First-principles data

a Ge dangling bond (backed by three Ge) with added F near the interface of GeO2 on Ge(001), 0.8 Å into the Ge from interface 1 by HISS (remark: one site in one model; shallow levels aren't counted; a lower structure may be missing) → q for all E_F within the Ge band gap 0.00 e